{"compound": "Ba2BrN", "space_group": "No. 166", "method": "r2SCAN+rVV10", "m_n* parallel to the (001) plane [m_e]": 0.53, "electron effective mass along c [m_e]": 0.66}
{"compound": "Fe4Ga8Zr", "space_group": "No. 139", "method": "r2SCAN meta-GGA", "average volume per atom [Å³/atom]": 14}
{"compound": "Cl2CrF4Rb2", "space_group": "No. 139", "method": "r2SCAN+U shifted to the HSE06 gap", "theoretical optical absorption onset relative to E_g [eV]": 2.28, "threshold energy for direct absorption of 10 per micrometer [eV]": 5.13, "α_direct at λ = 589 nm [per μm]": 0.00, "maximum theoretical PV efficiency for a 0.5-micrometer-thick absorber (direct absorption only) [%]": 0.8}
{"compound": "K2PaTe4U", "space_group": "No. 10", "method": "r2SCAN+rVV10", "DOS(E_F) (with SOC) [per eV per atom]": 0.39}
{"compound": "Zr4CoSi", "space_group": "I422", "method": "r2SCAN meta-GGA", "⟨q_Bader⟩(Zr) [e]": 0.82, "⟨q_Bader⟩(Co) [e]": -1.42, "⟨q_Bader⟩(Si) [e]": -1.87}
{"compound": "Cs2TlSc3F12", "space_group": "R-3m", "method": "r2SCAN meta-GGA", "electron effective mass for density of states calculations [m_e]": 11, "electron effective density of states (Nc) at 300 K [cm^-3]": 9.8e+20, "gap to the next-higher conduction band [eV]": 0.00, "effective mass (holes) [m_e]": 8.7, "m*_DOS,h [m_e]": 16, "effective valence band density of states (300 K) [cm^-3]": 1.6e+21}
{"compound": "As2NiO7Zn", "space_group": "No. 14", "method": "r2SCAN+U shifted to the HSE06 gap", "threshold energy for direct absorption of 1 per micrometer [eV]": 4.65, "theoretical optical absorption onset relative to E_g [eV]": 0.49, "threshold energy for direct absorption of 10 per micrometer [eV]": 5.51, "α_direct at λ = 589 nm [per μm]": 0.00, "maximum theoretical PV efficiency for a 0.5-micrometer-thick absorber (direct absorption only) [%]": 0.0}
{"compound": "S9Sc4Y2", "space_group": "No. 165", "method": "r2SCAN shifted to the HSE06 gap", "long-wavelength index of refraction": 2.51, "ε_∞": 6.30, "real part of the complex refractive index at 589 nm": 2.70, "birefringence Δn at long wavelengths": 0.005, "birefringence (λ = 589 nm)": 0.002, "Abbe value": 9.3}
{"compound": "La2PdRh3Si4", "space_group": "No. 115", "method": "r2SCAN meta-GGA", "hyperbolic bandwidth [eV]": 0.00, "average imaginary part of the interband relative permittivity (800–2500 nm)": 39}
{"compound": "Al6Fe6La", "space_group": "No. 71", "method": "r2SCAN meta-GGA", "minimum Fe–Fe interatomic distance [Å]": 2.49, "shortest Fe–Al distance [Å]": 2.55, "minimum Al–Al interatomic distance [Å]": 2.62, "shortest La–Al distance [Å]": 3.00}
{"compound": "Br8Ga2RbTl", "space_group": "No. 148", "method": "HSE06 hybrid DFT", "theoretical energy gap [eV]": 4.4}
{"compound": "Mg7In5", "space_group": "C2/m", "method": "r2SCAN meta-GGA", "volume-normalised absorption cross-section of a small spherical particle in water over 400–700 nm [μm²/μm³]": 4.9, "volume-normalised absorption cross-section of a small spherical particle in water over 700–1350 nm [μm²/μm³]": 1.3}
{"compound": "La2NiBeI", "space_group": "P-6m2", "method": "r2SCAN+rVV10", "shortest Ni–Be distance [Å]": 2.36, "shortest La–Ni distance [Å]": 2.98, "shortest La–I distance [Å]": 3.49}
{"compound": "CuNi14Sn", "space_group": "No. 38", "method": "r2SCAN meta-GGA", "tin 5p occupation number per atom": 3.2, "E_F-referenced center of mass of the occupied Sn 5p partial DOS [eV]": -4.97}
{"compound": "BeSiTe4Tl2", "space_group": "No. 121", "method": "r2SCAN+rVV10", "electron effective mass for density of states calculations [m_e]": 0.44, "electron effective density of states (Nc) at 300 K [cm^-3]": 7.3e+18, "gap to the next-higher conduction band [eV]": 1.22, "effective mass (holes) [m_e]": 0.57, "m*_DOS,h [m_e]": 1.1, "effective valence band density of states (300 K) [cm^-3]": 2.8e+19}
{"compound": "InPt", "space_group": "No. 12", "method": "r2SCAN meta-GGA", "second-order elastic constant C11 [GPa]": 188, "second-order elastic constant C12 [GPa]": 124, "second-order elastic constant C13 [GPa]": 109, "second-order elastic constant C22 [GPa]": 217, "second-order elastic constant C23 [GPa]": 120, "second-order elastic constant C33 [GPa]": 222}